First-principles data

At the DFT (PBEsol) level, Si2GeO6 [C222] (+1.6% biaxial strain in the (001) plane) (remark: doubtful) shows a hole effective mass (harmonic mean over directions) of 2.801 mₑ.
According to LAK, cubic cesium calcium bromide has a hole effective mass (harmonic mean over directions) of 1.383 mₑ.
At the DFT (PBE) level, Tl3AsSe2S [Cm] shows a hole effective mass (harmonic mean over directions) of 0.457 mₑ.
According to DFT (PBE), KSbSe2 [P2/c] (+4.5% uniaxial strain along [001], other dimensions held) has a hole effective mass (harmonic mean over directions) of 1.626 mₑ, a strain-induced change in total energy of 7.951 meV/atom and an applied uniaxial stress (σ > 0 for tension) of 1.598 GPa.